Simulation summary

PBEsol predicts that a (100)-oriented YBO$_2$Se surface (space group #36) (5.6 Å thin film) has an electron affinity of 2.2 eV. r²SCAN gives the Ta-Au compound TaAu$_2$ (space group #65) a bulk modulus of 208 GPa. N12 predicts that the (010) surface of Mg-Rh-Bi compound Mg$_5$Rh$_6$Bi (space group #65) (13.2 Å thin film) has a density of states within about 0.2 eV of the Fermi level of 0.463 states/eV per atom. HSEsol gives the (100) surface of Zr-Ti-In compound ZrTi$_2$In$_5$ (space group #139) (6.4 Å thin film) (remark: doubtful: it includes the strain energy of another functional's geometry) a surface energy of 1.5 J/m2. HSE06 predicts that the (110) surface of Ti-V-Ir compound TiV$_2$Ir (space group #40) (7.8 Å thin film) (remark: doubtful: it includes the strain energy of another functional's geometry) has a surface energy of 3.1 J/m2. r²SCAN gives the (10$\bar{1}$0) surface of Li$_2$NbF$_6$ (lithium niobium fluoride) (space group #162) (17.1 Å thin film) a density of states within about 0.2 eV of the Fermi level of 1.474 states/eV per atom. MACE-MPA-0 (machine-learned potential) predicts that the (0001) surface of Ru-Co-Ni compound Ru$_3$Co$_2$Ni$_2$ (space group #166) (14.3 Å thin film) has a surface energy of 2.4 J/m2. optPBE-vdW predicts that Rh8Pt3 (space group C2/m) has a density of states within about 0.4 eV of the Fermi level of 1.544 states/eV per atom. HSE06 predicts that a (110) film of MnRhTe (about 11 Å thick (on the ordered crystal's own axes)) has a work function of 4.5 eV. HSE06 predicts that a (010)-oriented Ga$_3$NP$_2$ surface (space group #44) (16.4 Å thin film) has an electron affinity of 4.6 eV. PBEsol predicts that the Y-Cu-Au-Zn compound Y$_8$CuAu$_5$Zn$_2$ (space group #139) has a longitudinal speed of sound in a polycrystal of 3.874 km/s, a transverse speed of sound in a polycrystal of 2.030 km/s and an elastic Debye temperature of 241.4 K. optPBE-vdW predicts that a neutral B interstitial in Ti3FePd12 (space group P-6m2) (48-atom cell) has a density of states within about 0.4 eV of the Fermi level of 0.523 states/eV per atom, a spin polarisation near the Fermi level of -34.67 % and a largest spin moment on one atom of 3.276 μB. HSE06 gives a neutral W vacancy (site 3 of 3) in W3MoS2Te6 (space group Pmm2) (24-atom cell, from the pure elements) (remark: doubtful: it includes the strain energy of another functional's geometry) a formation energy of 2.8 eV. r2SCAN+rVV10 predicts that the (110) surface of MoNiCu2 (space group P4mm) (5.5 Å film) (remark: doubtful) has a density of states within about 0.2 eV of the Fermi level of 0.943 states/eV per atom. PBEsol predicts that CuAgCs$_2$Br$_3$Cl$_3$ (space group #42) has an energy of mixing from Cs2AgCuBr6 and Cs2AgCuCl6 in the I4/mmm structure of 1.794 meV/atom. SOGGA gives TiV7 (space group R-3m) a density of states within about 0.4 eV of the Fermi level of 1.665 states/eV per atom. BEEF-vdW predicts that the Nb-W-Mo compound Nb$_3$WMo$_2$ (space group #8) (remark: doubtful: it includes the strain energy of another functional's geometry) has a formation energy of -0.1 eV/atom. BEEF-vdW predicts that the (100) surface of Mg-Pd-Zn compound MgPd$_5$Zn$_2$ (space group #139) (6.1 Å thin film) (remark: doubtful: it includes the strain energy of another functional's geometry) has a surface energy of 1.3 J/m2. LDA predicts that an atomically thin sheet of MgMoF$_6$ (magnesium molybdenum fluoride) (space group #12) (2-layer slab) has a net magnetic moment of 0.2 μB/atom. PET-OMAD-S (machine-learned potential) gives ordered Ta$_2$Ga$_{0.5}$Al$_{0.5}$C (space group #187) a shear modulus (Hill average) of 112.9 GPa, a Young's modulus (Hill average) of 282.2 GPa, an elastic constant C11 of 318.4 GPa, an elastic constant C12 of 98.78 GPa, an elastic constant C13 of 137.5 GPa and an elastic constant C33 of 311.2 GPa. HSE06 gives VAgLi$_2$S$_3$Se (space group #8) (remark: doubtful: it includes the strain energy of another functional's geometry) an energy of mixing from Ag3VS3Se and Li3VS3Se in the R3m structure of -12.74 meV/atom. r2SCAN+D3(BJ) predicts that an atomically thin sheet of MoSSe (space group #58) (1 ML) has a hole mass (harmonic mean over directions) of 0.572 m_e. rVV10 gives an atomically thin sheet of SrThBr$_6$ (strontium thorium bromide) (space group #51) (1 ML) a cleavage energy of 0.3 J/m2. r2SCAN+rVV10 predicts that substitutional Co on the Ni site (Co$_\text{Ni}$) in NiRb$_2$Br$_4$Cl$_2$ (space group #139) (1/4 substitution) has a net spin moment of the cell of 1.053 μB and a largest spin moment on one atom of 1.099 μB. HSE06 predicts that a (110)-oriented Ca$_2$CdAsBi surface (space group #36) (8.6 Å thin film) has an electron affinity of 2.5 eV. OFR2 gives ZnCd2Hg2Se2Te3 (space group Cm) (remark: doubtful: it includes the strain energy of another functional's geometry) a formation energy of -0.4 eV/atom. r²SCAN predicts that the Y-Co-In compound Y$_2$Co$_2$In (space group #127) (remark: doubtful: it relaxed to a cell whose proportions differ from the given one's by over 8%) has a bulk modulus of 73 GPa. SCAN+rVV10 predicts that the (10$\bar{1}$1) surface of AlB$_2$ (aluminum boride) (space group #191) (18.3 Å thin film) (remark: doubtful) has a work function of 4.4 eV. PBEsol predicts that the Pd-Au-In compound Pd$_4$Au$_3$In$_2$ (space group #12) has a theoretical band gap of 0.0 eV. BEEF-vdW predicts that a neutral Y interstitial in YHfNi (space group P4/nmm) (24-atom cell) has a density of states within about 0.4 eV of the Fermi level of 0.824 states/eV per atom. HSE06 predicts that the (11$\bar{2}$0) surface of TaMoN$_2$ (tantalum molybdenum nitride) (space group #187) (7.2 Å thin film) has a work function of 3.7 eV. PBEsol predicts that Ag2Ga (space group P-62m) has a density of states within about 0.4 eV of the Fermi level of 0.311 states/eV per atom.